| Crystal | Space group | Method | Result |
|---|---|---|---|
| C14H11GdN2O11 | P-1 | r2SCAN+rVV10 | [101]-direction electron mass 4.4 m₀; [101̄]-direction electron mass 4.9 m₀ |
| NaCu2NbS4 | Ama2 | r2SCAN | electron effective mass along [100] 0.94 m₀; electron effective mass along c 2.0 m₀; electron m* (∥ b) 48 m₀ |
| In₂KCsCl₄ | P2/m, monoclinic | r2SCAN+rVV10 | electron effective mass me* at 13° from c 0.49 m₀; electron m* (∥ b) 0.51 m₀; me* at 13° from the (100) plane normal 0.66 m₀ |
| UZnNaN₃ | P2₁/m, monoclinic | r2SCAN | electron m* (∥ b) 4.8 m₀; conduction-band effective mass at 8° from the a axis 7.5 m₀; electron effective mass me* at 8° from the (001) normal 18 m₀ |